Simulation summary

Within r2SCAN+rVV10, Y<sub>4</sub>CBiSb (Cmcm) is found to have a magnetic moment per atom of 0.2 Bohr magnetons per atom.